First-principles data

- monoclinic HfO2 [P2_1/c, #14], (Vac_O–Vac_Hf) defect complex, charge -1, spin 1/2, on the O site with 3 Hf at a mean 2.08 Å, about C1 symmetry, nucleus: O with 4 Hf at 2.14 to 2.26 Å, 2.74 Å from the atom with the most spin: r²SCAN on HSE06 geometries (remark: this charge is never the stable one; in a test radical the isotropic part was over 25% off the all-electron value) isotropic ¹⁷O hyperfine constant A_iso -6.26 MHz, axial component of the ¹⁷O hyperfine tensor, (A∥ − A_iso)/2 -3.91 MHz